r2SCAN+rVV10 predicts that wolframite-type scandium orthotantalate (space group P2/c) has an elastic shear modulus of 79 GPa and an E-modulus of 209 GPa.

r2SCAN meta-GGA gives BaNbO6SrZr (space group P4mm) an elastic shear modulus of 93 GPa and an E-modulus of 236 GPa.